Ru(0001) (clean surface), surface Ru atom (bonded to 9 Ru, and to N of the adsorbate; 0.1 Å above the adsorbate-free surface's top heavy atom) beside intact adsorbed HNEt2, areal coverage of 0.99 per square nanometer by RPBE ΔSCF on r2SCAN+rVV10 geometries (remark: its lab check passed, but had no case like this) → core-level Ru 3d5/2 binding energy (from the Fermi level, calibrated to one measured line) 279.82 eV, core-level Ru 3d5/2 binding-energy shift (relative to the substrate's own line) -0.18 eV